Calculated properties

Calculations on the reaction O-H* + BuCCH → O-(BuCCH·H)* (BuCCH = 1-hexyne) on methylated amorphous SiO2 as a model for SiOCH, with 2.8 Si–CH3 nm⁻² and 1.4 OH nm⁻² (at a gas pressure of 10 Pa, in a 1.45 nm² simulation cell) with transition-state theory on optB88-vdW//r2SCAN+rVV10 (remark: r2SCAN+rVV10 missed its lab check on sticking probabilities; one patch of a glass that a learned potential made; the slab may have a lower form) yield an Arrhenius activation energy Ea with the adsorbed state as initial state, T = 250 °C of 1.81 eV, a log10[k(250 °C)/s⁻¹] for the adsorbed precursor state reacting of -5.5, a log10 kr (reverse reaction, kr in s⁻¹) at 250 °C of -12.4 and a log10 of the reactive sticking coefficient at 250 °C of -14.2.